Calculated properties

r2SCAN meta-GGA run on ScTi4N4 (space group I4/m, tetragonal) finished: bulk modulus = 226 GPa
r2SCAN meta-GGA run on ScRe2O6 (space group P21/c, monoclinic) finished: bulk modulus = 250 GPa